{"compound": "amorphous SiO2 with 4.1 OH/nm²", "system": "reaction [C2H3O2]* + Hf(MeCp)2Me2 → Me* + [C2H3O2]Hf(MeCp)2Me (Hf(MeCp)2Me2 = dimethylbis(methylcyclopentadienyl)hafnium) at a full inhibitor layer of acetic acid (bound by AcOH + OH* → C2H3O2* + H2O; 3.4 per nm²), 1.45 nm² periodic slab, gas held at 10 Pa", "method": "transition-state theory on ωB97M-V//r2SCAN+rVV10", "remark": "not checked against measurements; one patch of a glass that a learned potential made; the separated products may be too high; the slab has a lower form; with estimated vibrations", "Arrhenius activation energy of the gaseous product's desorption step, 250 °C [eV]": 1.14, "lg(k_des/s⁻¹) for gaseous product desorption, T = 250 °C": 7.9}